First-principles data

[HSE06 on r2SCAN geometries] amorphous InZnO_x (In/Zn = 1/3), In atom (bonded to 6 O; 2.30 Å from the defect) at an O vacancy (charge +2; the missing O was bonded to 1 In and 3 Zn; nearest metals Zn at 2.3 Å, In at 2.3 Å, Zn at 2.6 Å, Zn at 2.7 Å and Zn at 2.7 Å) (remark: such values missed their lab check, which had only other elements; a learned potential made the glass): quadrupole coupling C_Q of ¹¹⁵In = 107 MHz
[HSE06 ΔSCF on r2SCAN+rVV10 geometries] bare monoclinic ZrO2(-111), F atom (bonded to Si; F-Si 1.63 Å) of intact adsorbed SiF4, coverage 0.75 per nm² (remark: not checked against measurements; at best metastable, as a reacted form is lower): core-level F 1s binding-energy shift (relative to F bonded to Si in gaseous SiF4) = -4.10 eV
[r2SCAN molecular dynamics] a-Al₂O₃ with F (reconstructed), one impact of a neutral 25 eV Ar atom, incident along the normal, aimed at a point 0.1 Å from the middle of the widest gap between the top atoms, trajectory axis 0.39 Å from Al sitting 1.4 Å below the top and 1.55 Å from O sitting 0.9 Å below the top, slab temperature 0 K, at maximum force on the projectile (remark: one trajectory, not a mean; a learned potential made the glass): force on the projectile = 45.4 eV/Å, distance from the projectile to the nearest Al atom = 1.52 Å, depth of the projectile (below the host's highest atom, negative above it) = -0.01 Å, kinetic energy of the projectile = 7.91 eV
[r2SCAN meta-GGA] missing O atom near the interface of amorphous Hf₀.₅Zr₀.₅O₂ with amorphous SiO₂, 1.9 Å into the amorphous SiO2 from interface 1, total charge 0, reaction: Si-Si + H2 → Si-H + H-Si (remark: one path at one site in one model; may include a change elsewhere in the stack; not checked against measurements): energy of the initial state relative to the neutral site alone and H2 in the gas = 0.02 eV, energy of the transition state relative to the neutral site alone and H2 in the gas = 2.72 eV, energy of the final state relative to the neutral site alone and H2 in the gas = 0.64 eV
[r2SCAN on HSE06 geometries] wurtzite gallium(III) nitride [P6₃mc], In-for-Ga substitution complexed with a Mn-for-Ga substitution (In_Ga–Mn_Ga), charge +2, spin 1, about C1 symmetry, nucleus: Ga with 4 N at 1.92 to 2.05 Å, 3.21 Å from the atom with the most spin: quadrupole coupling eQVzz/h of ⁶⁹Ga = 30.4 MHz, net spin on the atom (in its Voronoi cell) = 0.009 electrons
[LAK on r2SCAN geometries] Cd-substituted InAlP₂ (P-4m2, 3.12% of In atoms replaced, dopant density 3.4×10²⁰ cm⁻³), neutral dopants arranged periodically in an ordered alloy, fixed undoped r2SCAN cell, without spin-orbit interaction (remark: the same calculation in HSE06 missed its lab check; the mass is rough, as the band is strongly mixed): optical effective mass of the holes = 0.682 m_e, unscreened plasma energy = 0.830 eV
[DD-r2SCAN] m-hafnium dioxide, Al-for-Hf substitution complexed with an O-site vacancy (Al_Hf–V_O), on O bonded to 4 Hf at 2.20 Å on average, magnetization 1 μB per cell at charge 0 and 0 μB per cell at charge -1, not the lowest-energy form at charge 0 (remark: such barriers missed their lab check, and real ones can be far lower): classical capture barrier from the configuration-coordinate curves (electron capture at charge 0) = 0.22 eV, Marcus capture barrier (electron capture at charge 0) = 0.19 eV
[RPBE//rev-vdW-DF2] scission of TiO* into Ti* and O* on a TiN(100) surface exposing both N and Ti (remark: this method puts whole depositions too far uphill): reaction energy (each species adsorbed separately) = 2.02 eV
[rev-vdW-DF2] CH₃OH* on Ru(0001) with C5H5 preadsorbed at 1.3 nm⁻², cell cross-section 1.59 nm^2: shortest bond from adsorbate O to surface Ru = 2.30 Å, C-H bond length within the adsorbate = 1.10 Å, C-O bond length within the adsorbate = 1.45 Å, O-H bond length within the adsorbate = 0.98 Å
[RPBE//r2SCAN+rVV10] ZrN(100), starting from the clean surface, with 4.8 N per nm² each exchanged for 3 F, removal of one surface atom as NF3(g), 0.84 nm^2 surface supercell (remark: not checked against measurements; a rebuilt layer, which a real surface needn't reach; an upper bound; its electronic state is in doubt; r2SCAN+rVV10's magnetism here may be an artefact): removal energy (at the easiest site found, with any ligands taken from the surface) = 15.72 eV
[RPBE] Co in place of Cu at a Σ5 symmetric tilt grain boundary in FCC Cu (boundary plane (310), tilt axis [001]), one cobalt atom for every 0.20 nm² of grain boundary, elongated normal to it at 0 K with transverse dimensions constrained, 40-site bicrystal of least width 3.6 Å, boundaries separated by 12 Å, strain based on the clean bicrystal's length, positive values tensile: normal stress (at 0% strain) = 1.0 GPa, normal stress (at 3% strain) = 4.9 GPa, normal stress (at 6% strain) = 8.1 GPa
[DD-r2SCAN] bixbyite indium sesquioxide [Ia-3], Sn-for-In substitution complexed with an In-site vacancy (Sn_In–V_In), on In bonded to 6 O at 2.18 Å on average and In bonded to 6 O at 2.19 Å on average, magnetization 1 μB per cell at charge -1 and 0 μB per cell at charge -2, not the lowest-energy form at charge -2 (remark: one charge is never the lowest (negative U); such values missed their lab check): vertical emission energy if radiative (electron capture at charge -1) = 0.14 eV, vertical photoionization energy (electron release from charge -2) = 2.39 eV